DFT results

When the etch step *CuCl + *Cl → CuCl2(g) (the Cu is an adatom, and takes Cl from the terrace) on Cu(111) whose terrace holds 1.1 Cl atoms per nm² (0.88 nm² cell) is calculated with r2SCAN+rVV10 (remark: not checked against measurements; a higher saddle may lie on the way; the open-shell product is less sure; the saddle may be that of another motion), the maximum energy climb along the path through desorption, from any state to a later one is 3.40 eV.
When a Si atom (bonded to H and 3 Cl, and to O of the surface) of intact adsorbed SiHCl3 on amorphous InGaZnO4 with 6.9 OH groups/nm² (coverage 0.86 per nm²) is calculated with PBEsol ΔSCF on r2SCAN+rVV10 geometries (remark: its lab check passed, but had no case like this; one small patch, and a learned potential made the glass; the surface is metastable, as it has a lower form; at best metastable, as a reacted form is lower; a bond of the surface opens), the Si 2p3/2 BE (vs. E_vac of the adsorbate-free surface, one-point calibration to experiment) is 107.03 eV.
We ran PBE0-D3(BJ) on the gas-phase reaction Al(OMe)3 → AlH(OMe)2 + HCHO and found that its magnitude of the imaginary vibrational frequency at the first-order saddle point is 348 1/cm, its d_TS(C-H), breaking bond is 2.141 Å, its d_TS(Al-O), breaking bond is 2.000 Å and its d(Al-H) of the forming bond in the transition state is 1.635 Å.
When an unsupported 8-cation-layer slab model of the (0001) surface of α-Al2O3 (corundum, R-3c) (indexed on a 4.8 × 4.8 × 13.0 Å cell, with 1 × (O added as a peroxide) on each face per 20 Å² cell) is calculated with r2SCAN+rVV10 (remark: not checked against measurements), the surface formation energy (mean of both faces, relative to the crystal and free O2 at 0 K) is 2.75 J/m2, the total energy minus the energies of α-phase bulk (corundum, R-3c) and isolated O2 at 0 K is 419.4 meV per cation, the energy of the peroxide-bearing film minus that of the bare film and the O2 consumed, per added O is 0.733 eV, the magnitude of the vacuum potential step across the slab is 0.00 eV and the IP − IP_bare (each from the bulk valence band edge and averaged over both faces) is 0.82 eV.
We ran rev-vdW-DF2 on adsorbed Ru(C2H5)(CO) on Ru(0001) (remark: some starts fell apart, so it may be short-lived) and found that its internal C-H bond length of the adsorbate is 1.16 Å and its internal C-O bond length of the adsorbate is 1.24 Å.
When the dipolar dissociation (DD) channel e⁻ + AsH(OH) → [OH]⁻ + [AsH]⁺ + e⁻ (gas phase) is calculated with ωB97M-V//ωB97X-D3(BJ) (remark: not checked against measurements), the thermodynamic threshold (T = 0 K) is 10.99 eV.
We ran rev-vdW-DF2 on r2SCAN+rVV10 geometries on one CH4 molecule in low-density amorphous form of SiO2 (at one cell's bottleneck, in a ring of 10 Si and 10 O atoms, centred 2.07 Å from the nearest atom of the undisturbed glass, closest contact H to O 2.31 Å) (remark: not checked against measurements; the glass is a bond-switching model) and found that its permeation barrier (highest point on the lowest-barrier path through the glass, relative to the free gas) is 0.84 eV and its activation energy for diffusion, from the most stable site to the top of the easiest path through the glass is 1.09 eV.
We ran RPBE ΔSCF on r2SCAN+rVV10 geometries on a C atom (bonded to 3 H and C) of intact adsorbed acetic acid on clean Mo(110) (coverage 0.89 per nm²) (remark: not checked against measurements) and found that its C 1s core-electron binding energy shift (ΔCEBE) from C attached to 3 H and another C in an isolated AcOH molecule, with the adsorbate-free slab's work function added is -1.91 eV.
When the Σ29 (520)[001] symmetric tilt grain boundary in diamond-cubic Ge is calculated with GGA-PBEsol (remark: not checked against measurements; may depend on the cell's size), the interfacial energy of the grain boundary is 0.372 J/m2.
When the reaction Si-O + H2O → Si-OH + H-O of one molecule with one Si-O bond in a-HfSiO4 (at one 1.65 Å bond picked for a low transition state, with the attacked Si bonded to 4 O, and the leaving O to 1 Si and 2 Hf at angles of 102° and 127° to the bond) is calculated with transition-state theory on r2SCAN+rVV10 (remark: not checked against measurements; a learned potential made the glass; other bonds change too; the search is unsure in glasses with a metal; the highest of 2 saddles; rough, as the saddle's unstable mode wasn't resolved; the attacked bond doesn't fully break; a higher saddle may lie on the way; no tunnelling or back reaction), the reaction rate per bond at 400 °C in equilibrium with a gas reservoir at 1 bar (log10 of the value in s⁻¹) is 6.5 and the reaction rate per bond at 900 °C in equilibrium with a gas reservoir at 1 bar (log10 of the value in s⁻¹) is 5.7.
When the band of the antisymmetric stretch of H bonded to B and Si (mixed with the symmetric stretch of H bonded to B and Si; one mode per cell) at the reacting site after the step B2H6(g) → BH3* + BH3(g) (at the two atoms of one dimer (bare Si and bare Ge)) on Si(001)-(2×1):H surface (termination intact outside the sites involved) (2.4 nm² cell) is calculated with GGA-PBEsol (remark: not checked against measurements; the product may have lower forms), the IR intensity per cell from the dynamic dipole normal to the surface is 6.4 km/mol.
When the F_i defect in GeAsSe (Pnna) is calculated with r2SCAN+rVV10 with HSE06 band edges (remark: a lower state may be missing), the highest stable charge state is 1 e and the lowest stable charge state is -1 e.
We ran ωB97M-V/C-PCM//B3LYP-D4 on Ge–Ge scission by HF in aqueous media (germanium modeled as the Ge(GeH3)3–GeH3 cluster) (3 further explicit waters, etchant at 1 mol/L, direct path with no adduct) (remark: this method missed its lab check) and found that its G(reactant complex) − G(separated reactants) at 25 °C is 46.4 kJ mol⁻¹, its transition-state free energy relative to infinitely separated reactants at 25 °C (Ge–F bond forms as Ge–Ge bond breaks, with 4 H transfers) is 193.1 kJ mol⁻¹ and its ΔG(separated reactants → product complex) at 25 °C is 61.8 kJ mol⁻¹.
We ran r2SCAN+rVV10//rev-vdW-DF2 on CH3Cl(a) → CH3(a) + Cl(a) on the Rh(111) facet (remark: not checked against measurements; the slab's lower magnetic state isn't used) and found that its reaction energy at infinite separation of the adsorbed species is -1.51 eV.
We ran r2SCAN-D4/SMD//B3LYP-D4 on H2PO4⁻-mediated hydrolysis of the Si–O linkage in the SiO2 model compound Si(OSiH3)(OH)2-OSiH3 under aqueous conditions (3 further explicit waters, etchant at 1 mol/L, an alternative to the lowest path found, associative path) (remark: this method missed its lab check) and found that its ΔG‡ at 25 °C (maximum rise in G from the reactants or any prior minimum) is 57.7 kJ mol⁻¹.
When zinc blende Ga0.75Sc0.25N with O on 6.25% of the anion sites and compensating vacancies on 2.08% of the cation sites (stress-free, one quasi-random Ga35Sc12N45O3 cell) is calculated with r²SCAN (remark: not checked against measurements), the energy relative to the wurtzite phase is 50.0 meV per formula unit.
We ran HSE06 ΔSCF on r2SCAN+rVV10 geometries on a surface O atom (bonded to 3 Hf, and to C of the adsorbate; 1.5 Å below the adsorbate-free surface's top heavy atom) beside intact adsorbed CO2 on hydroxylated monoclinic HfO2(-111), with 2.3 terminal OH and 2.3 bridging OH per nm² (coverage 0.76 per nm²) (remark: its lab check passed, but had no case like this; at best metastable, as a reacted form is lower) and found that its O 1s BE (vs. E_vac of the adsorbate-free surface, one-point calibration to experiment) is 537.31 eV and its O 1s binding energy shift relative to the substrate peak is 2.11 eV.
When O vacancy in amorphous In–Ga–Zn–O with a cation ratio In:Ga:Zn of 2:1:1 (mean over sites) is calculated with HISS (remark: a learned potential made the glass; leaves out levels buried in the valence band, so may be too shallow; some of its traps are shallow in r2SCAN, and may ionise in a larger cell), the E_KS − E_CBM for the filled defect level, q = 0 is -1.78 eV.
We ran ωB97X-D3(BJ) on gaseous RuBr2(CO)2 (name: dibromodicarbonylruthenium) and found that its Ru–Br interatomic distance (central atom to ligand) is 2.404 Å, its Ru–C interatomic distance (central atom to ligand) is 1.813 Å, its angle between two Ru–Br bonds is 155 degrees, its θ(Br–Ru–C) is 99 degrees and its angle between two Ru–C bonds is 88 degrees.
We ran r2SCAN+rVV10 on one NO molecule in amorphous SiC:H with a hydrogen content of 42 at.% (simulation cell Si40C44H60) (at one cell's lowest site, centred 2.46 Å from the nearest atom of the undisturbed glass, closest contact O to H 2.46 Å, at rest) (remark: the glass is a bond-switching model; the search can miss sites where the gas takes an electron or reacts) and found that its maximum guest harmonic frequency in the frozen-host approximation is 1940 1/cm, its harmonic vibrational frequency of the guest's 2nd highest mode with the glass atoms frozen is 160 1/cm, its ω_harm of the guest (3rd highest mode, fixed host) is 130 1/cm, its 4th highest harmonic frequency of the guest (host atoms fixed) is 120 1/cm, its 5th highest harmonic frequency of the guest (host atoms fixed) is 60 1/cm and its 6th highest harmonic frequency of the guest (host atoms fixed) is 40 1/cm.
We ran r2SCAN+rVV10 on La_Hf–V_O at the head-to-tail 90° (011) DW in o-Hf0.5Zr0.5O2 (Pca21) (a twin that exchanges b and c, by the operation (a,c,b), cations ordered in planes that alternate along a, charge +1, defect at (0, 0, 0) and (0.25, -0.25, -0.25) of the non-polar parent's cell, 3-fold O site, one defect per 75 Å² of wall, wall moving with oxygen staying in its cation tetrahedron) (remark: not checked against measurements) and found that its energy barrier for moving the defect-free domain wall over the same wall area is 0.067 eV.
When the gas-phase dissociative electron attachment e⁻ + SnMe3(GeH3) → SnMe3 + GeH3⁻ is calculated with PBE0-D3(BJ)//ωB97X-D3(BJ) (remark: not checked against measurements), the thermodynamic threshold (T = 0 K) is 1.19 eV.
When the Vac_C–B_Si complex in 4H-silicon carbide (P63mc) (4H polytype, charge 0, spin 1/2, on the hexagonal site of C and the quasi-cubic site of Si, about Cs symmetry, nucleus: C with 4 Si at 1.88 to 1.89 Å, 4.83 Å from the atom with the most spin, mean of 2 alike) is calculated with DD-PBE0 on HSE06 geometries, the ¹³C isotropic hyperfine parameter a_iso is 25.2 MHz, the ¹³C anisotropic hyperfine parameter b (A∥ = a + 2b) is 2.76 MHz and the spin-up minus spin-down electron count in the atom's Voronoi cell is 0.032 electrons.
We ran optB88-vdW//rev-vdW-DF2 on the reaction CCC* → C2* + C* on Si-terminated ZrSi2(021) (axes c < a < b) (remark: not checked against measurements) and found that its reaction energy at infinite separation of the adsorbed species is -0.09 eV.